First-principles data

Formula  Symmetry  Case  Method  Result
CaBi4O6Br2  I4/mmm  -  BEEF-vdW  volume 20.9 Å³/atom
LaAuS2  Pnnm  -  PBEsol  volume 24.5 Å³/atom
Cs$_2$NaMnH$_6$  P$\bar{3}$m1, trigonal  magnetic ordering: 120° spiral  PBEsol  largest spin moment on one atom 2.075 μB; energy relative to the parallel start -0.778 meV per Mn atom
LaAu2PdGa2  P-3m1  -  PET-OMat-S (machine-learned potential)  bulk modulus 89 GPa
Sn$_4$PbMgSe$_6$  C2/m, monoclinic  -  PBEsol  calculated band gap 0.00 eV
La$_4$Hf$_2$O  I4/mmm, tetragonal  -  MACE-MPA-0 (machine-learned potential)  formation energy -0.45 eV/atom
CdHg$_3$Te$_4$  Amm2, orthorhombic  -  MS1  formation energy -0.29 eV/atom
AuCuIn  P$\bar{6}$m2, hexagonal  -  PBEsol  density of states within about 0.4 eV of the Fermi level 0.247 states/eV per atom
RbIn$_2$TiCl$_6$  R3, rhombohedral  ε$_{biax}$ = -1.5% in the (0001) plane  PBEsol  density of states within about 0.2 eV of the Fermi level 0.655 states/eV per atom; spin polarisation near the Fermi level 100 %; largest spin moment on one atom 0.874 μB; energy relative to the unstrained cell 0.933 meV/atom; mean in-plane stress, positive in tension -0.336 GPa
Sr$_3$Ca$_3$Si$_{10}$  C2, monoclinic  -  r2SCAN  formation energy -0.40 eV/atom
Mo4Ir2PtAg  Pmm2  -  SevenNet-0 (machine-learned potential)  bulk modulus 280 GPa
Lu3PdNi2  P4/mmm  on the lattice of Sc3PdNi2  r2SCAN+rVV10  density of states within about 0.2 eV of the Fermi level 0.490 states/eV per atom
C$_6$FI$_2$N$_3$O$_6$  C2, monoclinic  -  rVV10  calculated smallest direct gap 1.778 eV
Ba3La6CoIr2  P-31m  -  MACE-MPA-0 (machine-learned potential)  lowest optical phonon at the zone centre (negative if imaginary) 26.82 cm⁻¹
NaSn$_2$Te$_3$  Immm, orthorhombic  -  PET-OMat-S (machine-learned potential)  bulk modulus 32 GPa
MoFeIrPb  R3m, rhombohedral  lattice parameters set to MoFeIrGe values  r2SCAN-L  calculated band gap 0.00 eV